First-principles data

We ran HSE06 on r2SCAN geometries on an In atom (neighbours O at 2.09, 2.09, 2.11, 2.14 and 2.17 Å; nearest metal In at 3.14 Å; 2.36 Å from the defect) at an O vacancy (charge +1; the missing O was bonded to 3 In and 2 Zn; nearest metals In at 2.4 Å, Zn at 2.4 Å, In at 2.5 Å, Zn at 2.5 Å and In at 2.6 Å) in amorphous mixed oxide of indium, gallium and zinc in the atomic proportions 4:1:1 (remark: a learned potential made the glass; it may ionize in a larger cell; this form is never the stable one in HSE06) and found that its net s spin on the atom (in its PAW sphere) is 0.003 electrons, its net p spin on the atom (in its PAW sphere) is 0.002 electrons and its net d spin on the atom (in its PAW sphere) is 0.001 electrons.
When an In atom (neighbours O at 2.06, 2.06, 2.11, 2.13 and 2.23 Å; H at 2.11 Å; nearest metal Zn at 3.11 Å; 2.11 Å from the defect) at interstitial H (charge 0; as H on metal; nearest metals In at 2.1 Å, In at 2.7 Å, In at 2.8 Å, Zn at 3.0 Å and In at 3.4 Å) in low-density amorphous InGaZnO4 (5.53 g/cm³) is calculated with HSE06 on r2SCAN geometries (remark: a learned potential made the glass; this form is never the stable one in HSE06), the net s spin on the atom (in its PAW sphere) is -0.009 electrons, the net p spin on the atom (in its PAW sphere) is -0.001 electrons and the net d spin on the atom (in its PAW sphere) is 0.011 electrons.
When an O atom (neighbours Zn at 1.88 Å (which has 3 O), Zn at 1.96 Å (4 O), Zn at 2.03 Å (4 O), Zn at 2.08 Å (4 O); 2.53 Å from the defect) with the most spin in its sphere at interstitial H (charge 0; as H on metal; nearest metals Zn at 1.7 Å, Zn at 1.7 Å, Zn at 2.8 Å, Zn at 3.0 Å and Zn at 3.1 Å) in amorphous mixed oxide of indium, gallium and zinc in the atomic proportions 1:3:6 is calculated with DFT-r2SCAN (remark: a learned potential made the glass; the structure isn't a minimum in HSE06; this form is never the stable one in HSE06), the net s spin on the atom (in its PAW sphere) is 0.004 electrons and the net p spin on the atom (in its PAW sphere) is 0.229 electrons.
We ran HSE06 on r2SCAN geometries on an In atom (neighbours O at 2.10, 2.10, 2.11, 2.13 and 2.20 Å; nearest metal Ga at 2.98 Å; 5.59 Å from the defect) at an O vacancy holding one H (charge 0; as H on metal; the missing O was bonded to 1 In, 1 Ga and 1 Zn; nearest metals Ga at 1.8 Å, In at 2.1 Å, Zn at 2.5 Å, Ga at 2.9 Å and Zn at 3.1 Å) in amorphous mixed oxide of indium, gallium and zinc in the atomic proportions 1:2:1 (remark: a learned potential made the glass; it may ionize in a larger cell; this form is never the stable one in HSE06) and found that its net s spin on the atom (in its PAW sphere) is 0.007 electrons, its net p spin on the atom (in its PAW sphere) is 0.004 electrons and its net d spin on the atom (in its PAW sphere) is 0.001 electrons.
We ran DFT-r2SCAN on a Ga atom (neighbours O at 1.85, 1.88 and 1.90 Å; nearest metal Ga at 2.97 Å; 1.68 Å from the defect) with the most spin in its sphere at an O vacancy (charge +1; the missing O was bonded to 3 Ga; nearest metals Ga at 1.7 Å, Ga at 1.8 Å, Ga at 2.3 Å, Ga at 3.4 Å and Ga at 3.4 Å) in gallium zinc oxide (amorphous, 5 Ga per 1 Zn) (remark: a learned potential made the glass; this form is never the stable one in HSE06) and found that its net s spin on the atom (in its PAW sphere) is 0.107 electrons, its net p spin on the atom (in its PAW sphere) is 0.106 electrons and its net d spin on the atom (in its PAW sphere) is 0.011 electrons.
When a Zn atom (neighbours O at 1.87, 1.92 and 1.97 Å; nearest metal Ga at 2.90 Å; 2.08 Å from the defect) at an O vacancy (charge +1; the missing O was bonded to 1 Ga and 2 Zn; nearest metals Ga at 1.8 Å, Zn at 2.1 Å, Zn at 2.2 Å, Ga at 2.9 Å and Ga at 3.3 Å) in gallium zinc oxide (amorphous, 1 Ga per 1 Zn) is calculated with HSE06 on r2SCAN geometries (remark: a learned potential made the glass; this form is never the stable one in HSE06), the net s spin on the atom (in its PAW sphere) is 0.040 electrons, the net p spin on the atom (in its PAW sphere) is 0.044 electrons and the net d spin on the atom (in its PAW sphere) is 0.006 electrons.
When a Ga atom (neighbours O at 1.82, 1.84, 1.85 and 1.85 Å; nearest metal Ga at 3.01 Å; 4.63 Å from the defect) at an O vacancy (charge +1; the missing O was bonded to 1 In and 2 Ga; nearest metals Ga at 1.9 Å, In at 2.2 Å, Ga at 2.4 Å, Ga at 3.4 Å and Ga at 3.7 Å) in indium gallium oxide (amorphous, 1 In per 5 Ga) is calculated with DFT-r2SCAN (remark: a learned potential made the glass; this form is never the stable one in HSE06), the net s spin on the atom (in its PAW sphere) is 0.003 electrons, the net p spin on the atom (in its PAW sphere) is 0.002 electrons and the net d spin on the atom (in its PAW sphere) is 0.001 electrons.
We ran LAK on r2SCAN geometries on a Zn atom (neighbours O at 1.91, 1.98 and 2.06 Å; nearest metal Zn at 2.86 Å; 1.83 Å from the defect) with the most spin in its sphere at an O vacancy (charge +1; the missing O was bonded to 4 Zn; nearest metals Zn at 1.8 Å, Zn at 1.9 Å, Zn at 2.0 Å, Zn at 2.3 Å and Ga at 3.5 Å) in amorphous mixed oxide of indium, gallium and zinc in the atomic proportions 1:1:4 (remark: a learned potential made the glass; this form is never the stable one in HSE06) and found that its net s spin on the atom (in its PAW sphere) is 0.051 electrons, its net p spin on the atom (in its PAW sphere) is 0.057 electrons and its net d spin on the atom (in its PAW sphere) is 0.000 electrons.
We ran DFT-r2SCAN on a Ga atom (neighbours O at 1.86, 1.86 and 1.87 Å; H at 1.60 Å; nearest metal Zn at 2.84 Å; 1.6 Å from the defect) at an O vacancy holding two H (charge +1; as one H on metal and a hydroxyl; the missing O was bonded to 2 Ga and 2 Zn; nearest metals Zn at 1.7 Å, Ga at 1.9 Å, Ga at 2.3 Å, Zn at 2.5 Å and Ga at 3.4 Å) in amorphous mixed oxide of indium, gallium and zinc in the atomic proportions 1:3:2 (remark: a learned potential made the glass; it may ionize in a larger cell; this form is never the stable one in HSE06) and found that its net s spin on the atom (in its PAW sphere) is 0.025 electrons, its net p spin on the atom (in its PAW sphere) is 0.025 electrons and its net d spin on the atom (in its PAW sphere) is 0.003 electrons.
When an O atom (neighbours Ga at 1.95 Å (which has 3 O), Ga at 1.96 Å (4 O), In at 2.20 Å (5 O), Zn at 2.20 Å (5 O); 2.54 Å from the defect) at an O vacancy (charge +1; the missing O was bonded to 1 In, 2 Ga and 1 Zn; nearest metals Ga at 1.7 Å, Zn at 2.0 Å, Ga at 2.3 Å, In at 2.4 Å and Ga at 3.5 Å) in amorphous In-Ga-Zn oxide (In:Ga:Zn = 1:4:1) is calculated with DFT-r2SCAN (remark: a learned potential made the glass; this form is never the stable one in HSE06), the net s spin on the atom (in its PAW sphere) is 0.006 electrons and the net p spin on the atom (in its PAW sphere) is 0.057 electrons.
When an In atom (neighbours O at 2.10, 2.15, 2.16, 2.26 and 2.50 Å; H at 2.10 Å; nearest metal Zn at 3.22 Å; 2.1 Å from the defect) at an O vacancy holding two H (charge +1; as two H on metals; the missing O was bonded to 4 In and 1 Zn; nearest metals Zn at 1.9 Å, In at 2.4 Å, In at 2.6 Å, In at 2.8 Å and In at 2.8 Å) in indium zinc oxide (amorphous, 5 In per 1 Zn) is calculated with DFT-r2SCAN (remark: a learned potential made the glass; the structure isn't a minimum in HSE06; this form is never the stable one in HSE06), the net s spin on the atom (in its PAW sphere) is -0.005 electrons, the net p spin on the atom (in its PAW sphere) is 0.005 electrons and the net d spin on the atom (in its PAW sphere) is 0.014 electrons.
When an O atom (neighbours Ga at 1.91 Å (which has 4 O), Zn at 2.02 Å (3 O), Zn at 2.04 Å (4 O), Zn at 2.10 Å (4 O); 3.43 Å from the defect) at an O vacancy (charge +1; the missing O was bonded to 1 Ga and 2 Zn; nearest metals Zn at 1.7 Å, Zn at 1.8 Å, Ga at 2.5 Å, Zn at 2.7 Å and Zn at 2.8 Å) in amorphous Ga-Zn oxide (Ga:Zn = 1:5) is calculated with DFT-r2SCAN (remark: a learned potential made the glass; this form is never the stable one in HSE06), the net s spin on the atom (in its PAW sphere) is 0.005 electrons and the net p spin on the atom (in its PAW sphere) is 0.042 electrons.
When an In atom (neighbours O at 2.08, 2.11, 2.12, 2.13 and 2.19 Å; nearest metal Ga at 3.07 Å; 4.79 Å from the defect) at an O vacancy (charge +1; the missing O was bonded to 2 In and 1 Ga; nearest metals Ga at 1.6 Å, In at 2.0 Å, Zn at 3.2 Å, Zn at 3.3 Å and In at 3.3 Å) in amorphous mixed oxide of indium, gallium and zinc in the atomic proportions 5:1:6 is calculated with HSE06 on r2SCAN geometries (remark: a learned potential made the glass; this form is never the stable one in HSE06), the net s spin on the atom (in its PAW sphere) is 0.001 electrons, the net p spin on the atom (in its PAW sphere) is 0.001 electrons and the net d spin on the atom (in its PAW sphere) is 0.001 electrons.
When a Zn atom (neighbours O at 1.90, 1.94 and 2.09 Å; H at 1.70 Å; nearest metal In at 3.04 Å; 1.7 Å from the defect) at an O vacancy holding one H (charge 0; as H on metal; the missing O was bonded to 2 In and 1 Zn; nearest metals Zn at 1.8 Å, In at 2.1 Å, In at 2.3 Å, In at 3.4 Å and Zn at 3.4 Å) in amorphous mixed oxide of indium, gallium and zinc in the atomic proportions 2:1:3 is calculated with HSE06 on r2SCAN geometries (remark: a learned potential made the glass; it may ionize in a larger cell; this form is never the stable one in HSE06), the net s spin on the atom (in its PAW sphere) is 0.010 electrons, the net p spin on the atom (in its PAW sphere) is 0.012 electrons and the net d spin on the atom (in its PAW sphere) is 0.003 electrons.
When an In atom (neighbours O at 2.08, 2.10, 2.16, 2.32 and 2.33 Å; nearest metal In at 3.21 Å; 2.06 Å from the defect) at an O vacancy (charge +1; the missing O was bonded to 3 In; nearest metals In at 1.9 Å, In at 2.1 Å, In at 2.3 Å, In at 3.4 Å and In at 3.4 Å) in amorphous In-Ga oxide (In:Ga = 2:1) is calculated with HSE06 on r2SCAN geometries (remark: a learned potential made the glass; this form is never the stable one in HSE06), the net s spin on the atom (in its PAW sphere) is 0.025 electrons, the net p spin on the atom (in its PAW sphere) is 0.021 electrons and the net d spin on the atom (in its PAW sphere) is 0.012 electrons.
When an In atom (neighbours O at 2.07, 2.08, 2.13, 2.17 and 2.31 Å; nearest metal Ga at 3.01 Å; 2.65 Å from the defect) at interstitial H (charge 0; as a hydroxyl; nearest metals Ga at 2.4 Å, Ga at 2.6 Å, In at 2.7 Å, In at 2.8 Å and Ga at 2.8 Å) in indium gallium oxide (amorphous, 1 In per 1 Ga) is calculated with LAK on r2SCAN geometries (remark: a learned potential made the glass; this form is never the stable one in HSE06), the net s spin on the atom (in its PAW sphere) is 0.011 electrons, the net p spin on the atom (in its PAW sphere) is 0.015 electrons and the net d spin on the atom (in its PAW sphere) is 0.010 electrons.